At the r2SCAN+rVV10 level, Ba6SbPo2I3 (C2/m) shows a ρ × λ (worst axis) of 37.6 ×10⁻¹⁶ Ω m².
According to r2SCAN, Fe2NbGe (Fm-3m, No. 225) has a modulus of rigidity (G) of 89.4 GPa, a Young's modulus of 229 GPa, a Poisson ratio (ν) of 0.28, a ρ_calc of 8.72 g/cm³, a bulk modulus B of 175 GPa and an AU of 0.19.